First-principles data

Zr5Sc2O13 (No. 146); an optimally tuned hybrid (PBE-based); tuned short-range Fock exchange fraction α 24.4 %; quadratic spread of the Wannier function used to tune the functional 1.14 Å²
monoclinic HfO2 (P21/c); an optimally tuned hybrid (PBE-based); tuned short-range Fock exchange fraction α 26.7 %; quadratic spread of the Wannier function used to tune the functional 1.07 Å²
spinel Sc2ZnO4; an optimally tuned hybrid (PBE-based); tuned short-range Fock exchange fraction α 26.9 %; quadratic spread of the Wannier function used to tune the functional 1.09 Å²
CuAlGeTe4 (I-4); an optimally tuned hybrid (PBE-based); tuned short-range Fock exchange fraction α 29.8 %; quadratic spread of the Wannier function used to tune the functional 3.17 Å²